At the HISS level, Al2 Co1 Cu1 Ru2(101) (#123) (8.3 Å slab) shows a calculated band gap of 0.00 eV.